Calculated properties

B–O bond cleavage in B(OH)2-OB(OH)2 (a cluster model of B2O3) by OH⁻ in aqueous solution, 3 additional explicit water molecules, 1 M etchant, associative mechanism
functional: ωB97M-V/C-PCM//B3LYP-D4
remark: this method missed its lab check; the change with temperature is unreliable
common logarithm of the transition-state theory (TST) rate per bond per second in 1 molar etchant at 80 °C: 5.9

reaction of Si(NH2)2(OH)-N(SiH3)2 (SiN cluster model) with liquid water to break the Si-N bond, associative pathway in pure water, 3 extra explicit H2O
functional: LC-ωPBE-D3(BJ)/SMD//B3LYP-D4
remark: this method missed its lab check; the change with temperature is unreliable; probably overstates the barrier, as another protonated group would leave first; ωB97M-V's Si-N barriers are far below those from measured etch rates
per-bond log10 TST rate (rate in s⁻¹) in water alone at T = 80 °C: 1.0
per-bond log10 TST rate (rate in s⁻¹) in water alone at T = 160 °C: 2.9

HF/H3PO4-induced Si–O scission in Si(OSiH3)F2-OSiH3 (a cluster mimicking SiO2) in aqueous medium, with 3 extra water molecules treated explicitly, 1 mol L⁻¹ preassembled etchant, via an associative pathway
functional: r2SCAN-D4/SMD//B3LYP-D4
remark: this method missed its lab check; the change with temperature is unreliable
log10 of the reaction rate per bond in 1/s from the Eyring equation at 80 °C with the preassociated etchant complex at 1 M: 4.1
log10 of the reaction rate per bond in 1/s from the Eyring equation at 160 °C with the preassociated etchant complex at 1 M: 3.7

aqueous Si-Si cleavage reaction between HF and the Si(OH)3-SiH3 cluster model of silicon, 6 additional explicit water molecules, 1 M etchant, associative mechanism
functional: r2SCAN-D4/SMD//B3LYP-D4
remark: this method missed its lab check; the change with temperature is unreliable
common logarithm of the transition-state theory (TST) rate per bond per second in 1 molar etchant at 80 °C: 1.1

aqueous cleavage of the Si-O bond of Si(C2H5)(OH)2-OSiH3 (a cluster model of a low-k film or a silane's monolayer) by HF2⁻, 3 additional explicit water molecules, 1 M etchant, associative mechanism
functional: r2SCAN-D4/SMD//B3LYP-D4
remark: this method missed its lab check; the change with temperature is unreliable; a lower path may exist
common logarithm of the transition-state theory (TST) rate per bond per second in 1 molar etchant at 80 °C: 2.8

oxidative attack of H2O2 on the Ge–Si bond of the Ge(SiH3)(OH)2–SiH3 cluster model of SiGe in water, stepwise oxidation mechanism, 4 additional explicit waters, etchant concentration 1 mol/L
functional: ωB97M-V/C-PCM//B3LYP-D4
remark: this method missed its lab check; the change with temperature is unreliable; ωB97M-V's barriers for Ge and SiGe are far above those from measured etch rates
common logarithm of the transition-state theory (TST) rate per bond per second in 1 molar etchant at 80 °C: -2.7

wet chemical oxidation of the Si-Si bond of SiH(SiH3)(OH)-SiH3 (Si cluster model) with aqueous H2O2, 3 extra explicit waters, c(etchant) = 1 mol/L, oxidation in one step
functional: ωB97M-V/C-PCM//B3LYP-D4
remark: this method missed its lab check; the change with temperature is unreliable; a lower path may exist
common logarithm of the transition-state theory (TST) rate per bond per second in 1 molar etchant at 80 °C: -5.2

hydrolysis of the Hf–N bond by liquid water in the Hf(OH)3-NHHf(OH)3 cluster model of an oxidized hafnium nitride surface, model with 3 extra explicit waters, bond hydrolysis in pure water
functional: ωB97M-V/C-PCM//B3LYP-D4
remark: this method missed its lab check; the change with temperature is unreliable; the metal has fewer neighbors than in many solids, so may react far more easily than its film; the metal may hold too few waters; ωB97M-V's barriers on metals are below measured ones; forms with a further bridge, which can be much lower, were left out
per-bond log10 TST rate (rate in s⁻¹) in water alone at T = 80 °C: 6.1
per-bond log10 TST rate (rate in s⁻¹) in water alone at T = 160 °C: 7.5

the aqueous cleavage of the Si-O bond of Si(OH)F2-OSi(OH)3 (a cluster model of SiO2) by HF2⁻ with NH4⁺, 3 further explicit waters, etchant at 1 mol/L, its parts already together, associative path
functional: ωB97M-V/C-PCM//B3LYP-D4
remark: this method missed its lab check; the change with temperature is unreliable
log10 of the reaction rate per bond in 1/s from the Eyring equation at 80 °C with the preassociated etchant complex at 1 M: 6.6

silicon–fluorine bond hydrolysis in Si(OH)3-F by liquid water, associative pathway in pure water, 3 extra explicit H2O
functional: PBE0-D3(BJ)/SMD//B3LYP-D4
remark: this method missed its lab check; the change with temperature is unreliable
per-bond log10 TST rate (rate in s⁻¹) in water alone at T = 80 °C: 0.3
per-bond log10 TST rate (rate in s⁻¹) in water alone at T = 160 °C: 0.9

the aqueous cleavage of the Ge-H bond of GeH(GeH3)2-H (a cluster model of germanium) by HF2⁻, 1 further explicit water, etchant at 1 mol/L, direct path with no adduct
functional: LC-ωPBE-D3(BJ)/SMD//B3LYP-D4
remark: this method missed its lab check; the change with temperature is unreliable; with so few waters the separated reactants lie too high, so the etchant seems too reactive; ωB97M-V's barriers for Ge and SiGe are far above those from measured etch rates
common logarithm of the transition-state theory (TST) rate per bond per second in 1 molar etchant at 80 °C: -9.6

cleavage of the Ge-H bond in GeH(GeH3)F-H (Ge cluster model) by aqueous OH⁻, 3 additional explicit water molecules, 1 M etchant, associative mechanism
functional: LC-ωPBE-D3(BJ)/SMD//B3LYP-D4
remark: this method missed its lab check; the change with temperature is unreliable; rough, as its top isn't a saddle; ωB97M-V's barriers for Ge and SiGe are far above those from measured etch rates
common logarithm of the transition-state theory (TST) rate per bond per second in 1 molar etchant at 80 °C: -3.9

Si-Si bond cleavage in SiH(OH)2-SiH3 (a cluster model of silicon) by OH⁻ in aqueous solution, 3 additional explicit water molecules, 1 M etchant, associative mechanism
functional: ωB97M-V/C-PCM//B3LYP-D4
remark: this method missed its lab check; the change with temperature is unreliable
common logarithm of the transition-state theory (TST) rate per bond per second in 1 molar etchant at 80 °C: 7.0

the aqueous cleavage of the Si-Si bond of SiH2(SiH3)-SiH3 (a cluster model of silicon) by HF, no further explicit waters, etchant at 1 mol/L, direct path with no adduct
functional: DLPNO-CCSD(T)/CBS//B3LYP-D4 plus ωB97M-V/SMD solvation
remark: this method missed its lab check; the change with temperature is unreliable
common logarithm of the transition-state theory (TST) rate per bond per second in 1 molar etchant at 80 °C: -17.9

Si–Si bond rupture in aqueous medium with F⁻ as the etching species (silicon represented by the cluster SiH2(OH)–SiH2SiH3), 3 additional explicit water molecules, 1 M etchant, associative mechanism
functional: DLPNO-CCSD(T)/CBS//B3LYP-D4 plus ωB97M-V/SMD solvation
remark: this method missed its lab check; the change with temperature is unreliable
common logarithm of the transition-state theory (TST) rate per bond per second in 1 molar etchant at 80 °C: 3.3

scission of the Si-N bond of Si(NHSiH3)3-NH2 (a Si3N4 model cluster) by H2PO4⁻ in aqueous solution, 3 additional explicit water molecules, 1 M etchant, associative mechanism
functional: r2SCAN-D4/SMD//B3LYP-D4
remark: this method missed its lab check; the change with temperature is unreliable; ωB97M-V's Si-N barriers are far below those from measured etch rates
common logarithm of the transition-state theory (TST) rate per bond per second in 1 molar etchant at 80 °C: 6.2
common logarithm of the transition-state theory (TST) rate per bond per second in 1 molar etchant at 160 °C: 5.5